Calculated properties

compound  theory  remark  shortest bond from adsorbate Ru to surface Ru [Å]  shortest bond from adsorbate P to surface Ru [Å]  shortest bond from adsorbate H to surface Ru [Å]  longest F-P bond length within the adsorbate [Å]  Ru-H bond length within the adsorbate [Å]
RuH(PF3)/Ru(0001)  rev-vdW-DF2  a bond is so stretched that an adsorbate may be little more than its pieces; a ligand is bound by another atom than usual  2.37  2.17  1.84  1.66  1.72